Calculated properties

Compound & Symmetry & Method & Remark & Energy of mixing from HfSiO4 and HfSnO4 in the I41/amd structure [meV/atom] \\
\hline
Hf2SnSiO8 & I-4m2 & MACE-MPA-0+D3(BJ) (machine-learned potential) & doubtful: the cell and its end members may not have kept one structure & 25.33 \\